We ran HSE06 hybrid DFT on neutral antisite In on the Al sublattice (site 3 of 3) in Al3Ga2InAs2P4 (space group #1) (36-atom simulation cell) and found that its computed width of the largest electronic gap close to EF is 2.042 eV and its computed energy of the lowest unoccupied state relative to the highest occupied state is 2.042 eV.
We ran r2SCAN meta-GGA on Sb substituting for Se (next to 1 Mg and 3 Zn) in Zn3Mg3TeSe5 (space group #157) (dopant: Sb, 6.67%) and found that its computed width of the largest electronic gap close to EF is 1.804 eV and its computed energy of the lowest unoccupied state relative to the highest occupied state is 0.000 eV.
We ran HSE06@PBE on In2AlGaO6 (space group R3) and found that its computed width of the largest electronic gap close to EF is 3.482 eV and its computed energy of the lowest unoccupied state relative to the highest occupied state is 3.482 eV.
We ran DFT-LDA on a neutral O interstitial in trigonal Se (space group P3221) (27-atom cell) and found that its computed width of the largest electronic gap close to EF is 0.339 eV and its computed energy of the lowest unoccupied state relative to the highest occupied state is 0.339 eV. Experiment gives undoped Se (P3121) a band gap of 1.74 eV.